Computed values

Formula & Symmetry & System & Theory & Remark & Result \\
\hline
C1 Si1 & P6$_{3}$mc & Na interstitial at the C-core 90° basal Shockley partial dislocation, 4H polytype, Burgers vector 1/3⟨1-100⟩, line along ⟨11-20⟩, glide plane (0001), core structure: glide set, with the single-period reconstruction, one defect per 12.3 Å of line & r²SCAN & - & distance from Na to its nearest atom (in the bulk, charge +1) 2.09 Å; Löwdin charge of Na (in the bulk, charge +1) 0.82 e \\
reaction SiH3CH3* → CH3* + SiH3* on Si-terminated PtSi(011) (axes b < a < c) precovered with 4.4 PF3 per nm² & - & 1.58 nm² cell & rev-vdW-DF2 & this method missed its lab check on clean surfaces' barriers; counts from the reactant's rearranged layer; the search may have missed a lower arrangement of the layer & energy of the transition state relative to the gas-phase reactant 0.92 eV; energy of the transition state less that on the clean surface, both relative to the gas -0.01 eV \\
LiF(100) surface & - & ligand transfer F* + Si(CH3)4 → CH3* + SiF(CH3)3, which hands CH3 to a top Li atom (originally bonded to 5 F), 1.18 nm² cell & r2SCAN+rVV10 & - & zero-point correction to the activation barrier (from the adsorbed state) -0.09 eV; zero-point correction to the transition-state energy (relative to the separated reactants) -0.08 eV; zero-point correction to the adsorption energy before reaction 0.01 eV; zero-point correction to the reaction energy (from the separated reactants to the separated products) -0.05 eV \\
reaction 3 Al(CH3CH(CH2)CH3)3(g) + Ni(EtCp)2(g) → NiAl3(s) + 2 cyclo[C(CHCH3)CHCHCHCH](g) + 9 CH3C(CH2)CH3(g) + 11/2 H2(g) & - & - & ωB97M(2) with measured sublimation enthalpies and rev-vdW-DF2's formation energy of the solid & the same calculation in ωB97M-V missed its lab check & reaction enthalpy at 298 K 6.99 eV \\
wurtzite GaN & - & Ga-site Au, charge +1, spin 3/2, about C3v symmetry, nucleus: Ga with 4 N at 1.93 to 1.95 Å, 3.24 Å from the atom with the most spin, mean of 6 alike & r2SCAN on HSE06 geometries & - & quadrupole coupling eQVzz/h of ⁶⁹Ga 9.45 MHz; net spin on the atom (in its Voronoi cell) 0.002 electrons \\
reaction MoH2Cp2* → MoH2(Cp)* + (Cp)* on Mo(321) precovered with 1.8 (Cp) per nm² & - & 1.67 nm² cell & harmonic transition-state theory on rev-vdW-DF2 & this method missed its lab check on clean surfaces' barriers; the barrier may be far too high, as the path may not begin at the reactant's lowest pose; any barrier to entering the layer is left out; may be too fast, as any rise to the separated fragments isn't counted & log10 of the reaction probability per collision from the gas (300 °C, if the layer doesn't block it) 0.0 \\
TiSi$_{2}$(001) (Strukturbericht C54, clean surface) & - & C atom (bonded to 3 H and B, and to Ti of the surface; one of 2 alike) of intact adsorbed BMe3, coverage 0.64 per nm² & r2SCAN on r2SCAN+rVV10 geometries & the thin slab distorts; the surface is metastable, as it has a lower form; a bond of the surface opens & Bader charge of C (ground state) -0.61 e; Bader charge of C (with the core hole, counting its charge) -1.36 e; adsorbate's gain of Bader electrons with the core hole (which overstates the charge transfer) 0.55 \\
amorphous In-Zn oxide (In:Zn = 1:3) & - & O atom (bonded to 4 Zn; 3.59 Å from the defect) at an O vacancy (charge 0; the missing O was bonded to 2 In and 2 Zn; nearest metals In at 1.5 Å, In at 2.0 Å, Zn at 2.5 Å, Zn at 2.9 Å and Zn at 3.0 Å) & LAK on r2SCAN geometries & such values missed their lab check; a learned potential made the glass; includes a lasting rearrangement of the glass & quadrupole coupling C_Q of ¹⁷O 1.84 MHz \\
bare CoSi2(111), ending in a Si-Co-Si trilayer & - & ordered monolayer of the thiol C10H5F17S (R-SH → RS* + ½ H2, R = 1H,1H,2H,2H-perfluorodecyl), 3.28 molecules per nm², 2 per cell & rev-vdW-DF2 & this kind of calculation missed its lab check & monolayer thickness (from the uncoated surface's top atom to the molecules', not counting H) 13.2 Å \\
bare (110)-oriented tungsten surface & - & C atom (bonded to 2 C and F, and to W of the surface; one of 2 alike) of intact adsorbed hexafluorobutadiene, coverage 0.88 per nm² & r2SCAN on r2SCAN+rVV10 geometries & at best metastable, as a reacted form is lower & Bader charge of C (ground state) 0.25 e; Bader charge of C (with the core hole, counting its charge) -0.66 e; adsorbate's gain of Bader electrons with the core hole (which overstates the charge transfer) 0.90; range of the initial-state C 1s shifts over the like atoms (highest less lowest) 0.13 eV \\
amorphous oxide with a metal composition of In:Ga:Zn = 1:4:1 & - & O atom (bonded to 3 Ga; 2.42 Å from the defect) at interstitial H (charge -1; as a hydroxyl; nearest metals Ga at 2.4 Å, In at 2.4 Å, Ga at 2.5 Å, Zn at 2.6 Å and Ga at 2.7 Å) & HSE06 on r2SCAN geometries & such values missed their lab check; a learned potential made the glass; metals trap two of the electrons, and in HSE06 such forms are almost never as stable as charge +1 & quadrupole coupling C_Q of ¹⁷O 5.20 MHz \\
baddeleyite (ZrO$_{2}$) & - & Zr-site Tc, charge 0, spin 3/2, about C1 symmetry, nucleus: O with 1 Tc at 1.94 Å and 2 Zr at 2.07 to 2.18 Å, 1.94 Å from the atom with the most spin & r2SCAN on HSE06 geometries & in a test radical the isotropic part was over 25% off the all-electron value & isotropic ¹⁷O hyperfine coupling a -5.08 MHz; axial ¹⁷O hyperfine coupling b (A∥ = a + 2b) 3.38 MHz \\
bare WC(0001), ending in W & - & ordered monolayer of the carboxylic acid C5H10O2 (R-COOH → RCOO* + ½ H2, R = butyl), 3.9 molecules per nm², 2 per cell & BEEF-vdW on rev-vdW-DF2 geometries & this kind of calculation missed its lab check; such changes were mostly too negative; a carboxylate has bent over, and binds through its carbon too & change in work function on coating -1.14 eV \\
HCHO* → CH$_{2}$* + O* step on the (0001) facet of Ru precovered with 2.9 TMM per nm² & - & 1.02 nm² cell, tmm: trimethylenemethane & optB88-vdW//rev-vdW-DF2 & not checked against measurements & reaction energy (each species adsorbed separately) -0.85 eV \\
amorphous Ga-Zn mixed oxide with a molar Ga-to-Zn ratio of 1:2 & - & O atom (neighbours Zn at 1.89 Å (which has 4 O), Zn at 1.98 Å (4 O), Zn at 2.04 Å (3 O), Zn at 2.14 Å (4 O); 2.98 Å from the defect) at interstitial H (charge -1; as H on metal; nearest metals Zn at 1.6 Å, Zn at 1.8 Å, Ga at 3.2 Å, Ga at 3.4 Å and Zn at 3.5 Å) & LAK on r2SCAN geometries & such values missed their lab check; a learned potential made the glass; usually not the lowest form at this charge; includes a lasting rearrangement of the glass; the sign means little, as η is near 1 & quadrupole coupling C_Q of ¹⁷O -1.85 MHz; field-gradient asymmetry η 0.92 \\
HfO2 & Pca21 & Sc on Hf's site, charge +1, spin 1, about C1 symmetry, nucleus: O with 3 Hf at 2.02 to 2.22 Å, 2.57 Å from the atom with the most spin & HSE06 & a lower, rearranged state exists; the electron may be partly the host's own & principal ¹⁷O hyperfine value (smallest in size) 0.19 MHz; principal ¹⁷O hyperfine value (middle in size) 0.33 MHz; principal ¹⁷O hyperfine value (largest in size) -22.0 MHz; core-polarization part of the isotropic ¹⁷O hyperfine coupling 6.23 MHz \\
reaction Ni(Me-amd)2* → Ni(CH3NC(CH3)NCH2)(Me-amd)* + H* on Ni/Si-terminated NiSi(111) precovered with 7.8 Ni per nm² & - & 1.54 nm² cell, Me-amd: N,N'-dimethylacetamidinate & optB88-vdW//rev-vdW-DF2 & the same calculation in rev-vdW-DF2 missed its lab check on clean surfaces' barriers; the surface itself rearranges & activation barrier from the adsorbed reactant 0.94 eV; energy of the transition state relative to the gas-phase reactant -4.01 eV; energy of the transition state less that on the clean surface, both relative to the gas -0.46 eV \\
amorphous oxide with a metal composition of In:Ga:Zn = 2:1:2 & - & O atom (neighbours Ga at 1.83 Å (which has 4 O), Zn at 1.93 Å (5 O), In at 2.27 Å (6 O); H at 2.24 Å; 2.24 Å from the defect) at an O vacancy with one H 2.9 Å away (charge -1; as H on metal; the missing O was bonded to 2 Ga and 1 Zn; the metals nearest to the vacant site are In at 2.1 Å, In at 2.1 Å, Zn at 2.2 Å, Zn at 3.3 Å and Ga at 3.4 Å) & r2SCAN ΔSCF & not checked against measurements; a learned potential made the glass; it may ionize in a larger cell; metals trap two of the electrons, and in HSE06 such forms are almost never as stable as charge +1; includes a lasting rearrangement of the glass; without the cell's charged background, about 0.2 eV higher per unit of positive charge & core-level O 1s binding-energy shift (relative to its element's mean in the defect-free film) -0.72 eV \\
Hf1 O4 Zr1 & Pc & Hf-site Ga complexed with Hf-site Si, polar orthorhombic phase, Hf and Zr in alternate (001) planes, charge 0, spin 1/2, about C1 symmetry, nucleus: Ga with 4 O at 1.89 to 1.96 Å, part of the defect, 2.89 Å from the atom with the most spin & HSE06 & a lower, rearranged state exists & quadrupole coupling eQVzz/h of ⁶⁹Ga 23.5 MHz; field-gradient asymmetry η 0.42; net spin on the atom (in its Voronoi cell) -0.001 electrons; net p spin on the atom (in its PAW sphere) -0.001 electrons \\
O vacancy with added N near the amorphous Al$_{2}$O$_{3}$/amorphous InGaZnO$_{4}$ interface & - & 2.4 Å into the amorphous InGaZnO4 from interface 1 & HSE06 & one site in one model; the defect moves or rebonds away from this site & net spin moment (charge state +4) 1 μB; length of the N atom's shortest bond, to O (charge state +4) 1.312 Å; intrinsic atomic orbital (IAO) charge of the N atom (charge state +4) 0.13 e; largest Hirshfeld spin of one atom, on N (charge state +4) 0.51 μB \\
2H-MoS$_{2}$ (space group P63/mmc) doped with 2.3×10²¹ cm⁻³ iodine occupying 6.25% of the sulfur sites & - & bulk layered crystal, periodic array of neutral dopants, at the undoped r2SCAN+rVV10 lattice, no spin-orbit coupling & LAK on r2SCAN+rVV10 geometries & not checked against measurements & shift on doping of the lowest level into which the conduction band edge splits -0.470 eV; spectral weight of the lowest level into which the conduction band edge splits 26 %; shift on doping of the second-lowest level into which the conduction band edge splits -0.119 eV; spectral weight of the second-lowest level into which the conduction band edge splits 54 % \\
2H-AlN & - & N-site O, net spin 0 μB at charge +1 and 1 μB at charge 0 & HSE06 & one charge is never the lowest (negative U); from an extrapolated curve; such values missed their lab check & relaxation energy (charge 0, from the geometry of charge +1) 1.11 eV; Huang Rhys factor (charge 0, from the geometry of charge +1) 20 \\
gaseous RuI(CO)2 & - & name: dicarbonyliodoruthenium & binary-encounter-Bethe (BEB) theory on Hartree-Fock orbitals with an ωB97M-V threshold & not checked against measurements & total electron-impact ionization cross section at 10 eV 0.379 Å² \\
hydroxylated anatase TiO$_{2}$(001) surface (4.7 terminal OH/nm²) & - & surface O atom (bonded to Ti, and to Si of the adsorbate; accepting an H bond from O; 0.1 Å above the adsorbate-free surface's top heavy atom) beside the adsorbed product of the step O-H* + Si2Cl6 → O-Si(SiCl3)Cl2* + HCl (SiCl3 = trichlorosilyl), coverage 0.78 per nm² & PBEsol ΔSCF on r2SCAN+rVV10 geometries & its lab check passed, but had no case like this; the real surface's full reconstruction is left out; the product may have lower forms & core-level O 1s binding energy (from the vacuum level of the adsorbate-free surface, calibrated to one measured line) 536.75 eV; core-level O 1s binding-energy shift (relative to the substrate's own line) 1.06 eV \\